First-principles data

Q: What does PBE give for trigonal HgCdSSe (P3m1)?
A: The frequency of the lowest Γ-point optical mode (negative values denote imaginary frequencies) is 28.88 1/cm.

Q: What does PBE give for orthorhombic Cu3CTe (Pmmm)?
A: The frequency of the lowest Γ-point optical mode (negative values denote imaginary frequencies) is 67.08 1/cm.

Q: What does PET-OMat-S (machine-learned potential) give for tetragonal GeGa2S4 (I-4m2)?
A: The frequency of the lowest Γ-point optical mode (negative values denote imaginary frequencies) is -169.8 1/cm.

Task: estimate the EAM (force field) result for Fe2CoNi (P3m1).
Answer: frequency of the lowest Γ-point optical mode (negative values denote imaginary frequencies) 76.43 1/cm

Task: estimate the LDA result for rhombohedral gallium monosulfide (R-3m) (under biaxial strain of -2.4% in the (0001) plane).
Answer: frequency of the lowest Γ-point optical mode (negative values denote imaginary frequencies) 72.95 1/cm

Q: What does rigid-ion Morse (force field) give for GeSi3O8 (Immm) (+6.75% shear strain between [010] and [100])?
A: The frequency of the lowest Γ-point optical mode (negative values denote imaginary frequencies) is 159.6 1/cm.

Q: What does SevenNet-l3i5 (machine-learned potential) give for hexagonal Sn2NaAsBr2 (P-6m2)?
A: The frequency of the lowest Γ-point optical mode (negative values denote imaginary frequencies) is 24.71 1/cm.

Task: estimate the PBE result for cubic SnNiAg2 (Fm-3m).
Answer: frequency of the lowest Γ-point optical mode (negative values denote imaginary frequencies) 91.51 1/cm

Task: estimate the PBEsol result for B2 cobalt monoaluminide (Pm-3m) (uniaxial strain ε = +2.25% along [001]).
Answer: frequency of the lowest Γ-point optical mode (negative values denote imaginary frequencies) 335.0 1/cm

Task: estimate the EAM (force field) result for orthorhombic PdNi3 (Pmm2).
Answer: frequency of the lowest Γ-point optical mode (negative values denote imaginary frequencies) 102.7 1/cm

Task: estimate the PBEsol result for MgZnO2 (P4/mmm) (+3% uniaxial strain along [110], other dimensions held).
Answer: frequency of the lowest Γ-point optical mode (negative values denote imaginary frequencies) 147.8 1/cm and mean high-frequency relative permittivity 4.359

Task: estimate the PBEsol result for trigonal Cd5MgSe3Te3 (P3m1).
Answer: frequency of the lowest Γ-point optical mode (negative values denote imaginary frequencies) 18.99 1/cm